First-principles data

- BaZrIr$_{6}$Si$_{4}$ [#191]: PET-OMat-S (machine-learned potential) formation energy per atom -0.63 eV per atom